Calculated properties

SiGe in R3m, (11-20)-plane biaxial strain: -1%
functional: GFN1-xTB (tight binding)
strain-induced change in total energy: 2.197 meV per atom
average of the two in-plane principal stresses (tension taken as positive): -1.531 GPa

TaWN2 in P3m1, +0.8% biaxial strain in the (0001) plane
functional: PBE
density of states N(E) averaged over approximately EF ± 0.2 eV: 0.619 states/eV per atom
strain-induced change in total energy: 1.289 meV per atom
average of the two in-plane principal stresses (tension taken as positive): 2.175 GPa

ZrCoNiSi2 in I-4m2
functional: PET-OMat-S (machine-learned potential)
elastic stiffness c44: 94.46 GPa

K₂CdSe₂O₆ in R-3m, (0001)-plane biaxial strain: +1%
functional: HSE06@PBE
computed direct band gap: 5.205 eV